We ran r²SCAN on Au$_{3}$GaAl$_{2}$ (P2$_{1}$/m, monoclinic) and found that its volume is 17.2 Å³ per atom.
We ran r²SCAN on La$_{3}$Mg$_{4}$In$_{4}$ (Immm, orthorhombic) and found that its net moment is 0.00 μB per atom.
When TiCrAs (P-62m, hexagonal) is calculated with r²SCAN, the energy of formation is -0.63 eV per atom.
When tetragonal zircon BiVO$_{4}$ (I4$_{1}$/amd, tetragonal) is calculated with HSE, the static permittivity is 89.0. Experimentally, BiVO4 (C2/c) has a static permittivity of 68 (ceramic, microwave frequency).
When RbBiTe$_{2}$ (R-3m, rhombohedral) is calculated with r2SCANh, the calculated band gap is 1.74 eV.
We ran LDA on YIrSi (Pnma, orthorhombic) and found that its net moment is 0.00 μB per atom.
When 3R-ZrCl$_{2}$ is calculated with HSE, the calculated band gap is 1.39 eV.
We ran r²SCAN on TmV$_{3}$O$_{9}$ (C2/c, monoclinic) and found that its shear modulus is 19 GPa and its Young's modulus is 47 GPa.
When Hf4N5 (I4/m) is calculated with r²SCAN (remark: −2.58 eV on another face), the adsorption energy of Cl by r2SCAN is -2.16 eV.
When HfTi$_{2}$AlN (Cmcm, orthorhombic) is calculated with r²SCAN, the volume is 14.7 Å³ per atom.
We ran HSE on Sr7CaMn4Sb4O24 (I-4) and found that its volume is 12.3 Å³ per atom.
When NaAuSn (Pnma, orthorhombic) is calculated with r²SCAN, the bulk modulus is 51 GPa.
When Sc$_{6}$GeS$_{3}$ (P2$_{1}$/m, monoclinic) is calculated with r²SCAN, the surface energy of the lowest termination of the easiest face is 1.04 J/m².
When the (0001) surface of Bi2MgTe4 (R-3m) is calculated with the study of adsorption in HSE06+D4 (starting from r2SCAN+rVV10's structures), the adsorption energy of CO by HSE06+D4 is -0.09 eV.
When the (02-21) surface of HfNbC2 (R3m) is calculated with r²SCAN, the surface energy is 2.46 J/m².
When the (001) surface plane of Li$_{4}$OI$_{2}$ (I4/mmm, tetragonal) is calculated with r2SCAN+rVV10, the ionization potential is 6.26 eV.
We ran r2SCAN+rVV10 on neutral V$_{Te}$ in CaTm$_{2}$Te$_{4}$ (P2/m, monoclinic) (Te-rich) and found that its defect formation energy is 3.74 eV.
When Ac$_{5}$Rh$_{2}$O$_{12}$ (C2/m, monoclinic) is calculated with HSE, the calculated band gap is 0.12 eV.
When the (20-1) surface plane of RhPt$_{2}$Bi$_{4}$ (C2/m, monoclinic) is calculated with r²SCAN, the adsorption energy of O by r2SCAN is 1.782 eV, the adsorption energy of OOH by r2SCAN is 3.88 eV and the adsorption energy of O less that of OOH by r2SCAN is -2.10 eV.
We ran r2SCAN+rVV10 on Cd$_{5}$TeSe$_{4}$ (Imm2, orthorhombic) and found that its density is 5.65 g/cm³, its energy above competing phases is 7 meV/atom and its cohesive energy is 2.67 eV/atom.
We ran r²SCAN on the (021) surface plane of Nd$_{2}$Rh$_{4}$In$_{3}$ (Cmce, orthorhombic) and found that its surface energy is 1.28 J/m².
When the (111) surface plane of GdPd$_{3}$ (Pm-3m, cubic) is calculated with RPA, on RPBE's structures, the adsorption energy of H in the RPA is -0.77 eV.
We ran r²SCAN on the (0001) surface of Bi10Te3 (R-3m) and found that its surface energy is 0.10 J/m².
We ran r²SCAN on the (0001) surface plane of Zr$_{5}$Pb$_{3}$ (P6$_{3}$/mcm, hexagonal) (remark: on (0001), next to Zr) and found that its energy of H2's fragments side by side in r2SCAN is -0.55 eV.